Simulation summary

With HSE06+D3, we obtain for As1 Cl1 Se1 (No. 156) (+3% biaxial strain in the (0001) plane) a lowest zone-center optical phonon frequency (negative if imaginary) of 60.90 cm-1.